1. monoclinic CsAgCrO₅ (P2₁/m, no. 11): r2SCAN+U magnetic moment 0.00 μB/atom
2. tetragonal NaLuO₂ (I4₁/amd, no. 141): r²SCAN formation energy -3.05 eV/atom
3. three-coordinated O vacancy next to the Nb dopant in HfO₂ (Δμ(O) = −2 eV): VASP (PBEsol, Makov-Payne) depth of the first electron 1.94 eV, optical depth of the first electron 2.93 eV, binding energy -0.505 eV
4. monoclinic CsPt₂Au (C2/m, no. 12): r²SCAN density 10.31 g/cm³, energy above competing phases 19 meV/atom, cohesive energy 4.08 eV/atom, states at Fermi level 0.44 per eV per atom
5. H–Si–CH2–Si–Br dimers: r2SCAN ΔSCF with a full core hole Si 2p shift of the right atom 1.11 eV
6. orthorhombic InAlO₃ (Pnma, no. 62): r2SCAN+U, scaled to measurement energy of Mn⁴⁺'s ²E line from r2SCAN+U 1.84 eV
7. orthorhombic Rh₂In₂Sn (Immm, no. 71): r²SCAN magnetic moment 0.00 μB/atom
8. tetragonal Rb₂SnI₂Cl₂ (I4/mmm, no. 139): r2SCAN+rVV10 formation energy -1.53 eV/atom
9. Si with 30% Ge, doped with 10^20 cm⁻³ Ga, grown at 900 °C with 10^0 bar of hydrogen, annealed at 725 °C: VASP (PBEsol with hybrid band edges) log10 of the holes per cm³ 20.00, log10 of the solubility per cm³ 19.95, supersaturation 0.0254 eV
10. NbO2Br (Cmcm): HSE calculated least direct gap 2.01 eV
11. [Zn(SiF₆)(pyrazine)2]_n: our DFT code (PBE-D4) free diameter at the neck 3.50 Å, binding of CO2 48.2 kJ/mol, binding of C2H2 51.8 kJ/mol, binding of Xe 35.3 kJ/mol
12. Si(001) surface with 1 O, 1 Si and 1 H atoms added (configuration 525789): our DFT code (PBEsol) energy from the start -1.56 eV
13. hexagonal Zr₂Ir₃Ga (P6₃/mmc, no. 194): r²SCAN formation energy -0.86 eV/atom
14. hexagonal NdZnGa (P6₃mc, no. 186): r²SCAN formation energy -0.65 eV/atom
15. SiF₂BrI model: VASP (PBE-MBD) lattice energy 37.0 kJ/mol, molar volume 86.9 cm³/mol, density 3.14 g/cm³
16. monoclinic TaS₃ (P2₁/m, no. 11): rev-vdW-DF2 barrier to sliding 2.40 meV/Å², barrier to sliding, at the harder gap if there are two 2.40 meV/Å²
17. Ag2HfCl6 (P-31m), (0001) surface: rev-vdW-DF2 ionization potential 6.97 eV
18. tetragonal Pt₅PbP (P4/mmm, no. 123): r²SCAN formation energy -0.27 eV/atom
19. tetragonal DyCoAl₄Si₂ (P4/mmm, no. 123): r²SCAN volume 16.6 Å³/atom
20. cubic Ra₂SrTeO₆ (Fm3̄m, no. 225): r2SCAN, of the electrons alone refractive index 1.918, birefringence 0.000
21. rhombohedral ordered Cd₀.₆Zn₀.₄Cl₂ (R3̄m, no. 166), (0001) slab: r2SCAN+rVV10 surface energy 0.08 J/m2
22. BMe2Cl, 300 °C: B3LYP-D3(BJ) saddle energies with OrbMol vibrations in transition-state theory and a hole-coating simulation log10 of the exposure that coats the hole, in Pa·s 1.69
23. orthorhombic CaThSi₃ (Cmcm, no. 63): r2SCAN+rVV10 density 5.51 g/cm³, energy above competing phases 29 meV/atom, cohesive energy 5.21 eV/atom, states at Fermi level 0.59 per eV per atom
24. cubic Na₂MgBeH₆ (Fm3̄m, no. 225): HSE calculated least direct gap 3.35 eV
25. Na3POS3 (R3m): r²SCAN magnetic moment 0.00 μB/atom
26. cubic Sr₂NiTiO₆ (Fm3̄m, no. 225): r2SCAN+U volume 11.2 Å³/atom
27. cubic BaSrPt (F4̄3m, no. 216), (110) slab: r2SCAN+rVV10 work function 2.46 eV
28. tetragonal Ba₂HfSe₄ (I4/mmm, no. 139): r2SCAN+rVV10 magnetic moment 0.00 μB/atom
29. cubic NpAu₂In (Fm3̄m, no. 225): r²SCAN largest atomic moment 3.71 μB, magnetisation 0.00 T, size of the spin polarisation at Fermi level 0.0 %, lead of parallel spins over the best other order -104 meV per magnetic atom
30. tetragonal Lu₂Ru (I4/mcm, no. 140), (211) slab: GGA-PBE work function 2.76 eV
31. orthorhombic BaZn₂S₃ (Cmcm, no. 63): r²SCAN formation energy -1.36 eV/atom
32. monoclinic FeCrF₄ (C2/m, no. 12): r²SCAN largest atomic moment 3.39 μB, magnetisation 0.00 T, lead of parallel spins over the best other order -36 meV per magnetic atom